DFT results

With r²SCAN+rVV10, we obtain for a full inhibitor layer of benzaldehyde (bound by benzaldehyde → C7H5O* + ½ H2) on clean copper (111) surface (surface cell area 1.48 nm², 4.7 molecules nm⁻²) (remark: the full layer is unfavourable at 200 °C and 100 Pa; this layer may not form) a mean d(O-Cu) of the bonds to the surface of 2.08 angstrom, a mean d(C-Cu) of the bonds to the surface of 1.94 angstrom, a mean charge of a molecule's largest adsorbed fragment from Bader analysis of -0.43 e and a supercell dipole moment change from the uninhibited surface, positive when the positive end points to the vacuum of 1.53 e Å. Calculations on an inhibitor layer of butylphosphonic acid (bound by BuPO3H2 + OH* → PC4H10O3* + H2O) on Cu2O(100) with 5.6 bridging OH/nm² (model of native copper oxide) (surface cell area 1.43 nm², 0.7 molecules nm⁻²) with r²SCAN+rVV10 yield a mean d(O-Cu) of the bonds to the surface of 1.88 angstrom, a mean charge of a molecule's largest adsorbed fragment from Bader analysis of -0.71 e and a supercell dipole moment change from the uninhibited surface, positive when the positive end points to the vacuum of 0.17 e Å.